MgCaNi2P2 (space group P-3m1) was studied in HSE, where its lowest optical phonon at the zone centre (negative if imaginary) equals 136.7 cm⁻¹.
Hg3SbAs2P3 (space group P31m) was studied in r2SCAN+D3(BJ), where its formation energy equals 0.1 eV/atom.